DFT results

At the r2SCAN meta-GGA level, a B-on-Si substitution in Cu$_{2}$ZnSiS$_{4}$ (copper zinc silicon sulfide) [#7] (site fraction 1/4) shows a calculated widest gap near the Fermi level of 2.306 eV and a calculated gap between filled and empty levels of 0.000 eV. Measurements on undoped Cu2ZnSiS4 (wurtz-stannite, Pmn21) find a band gap of 2.97 eV (300 K, indirect).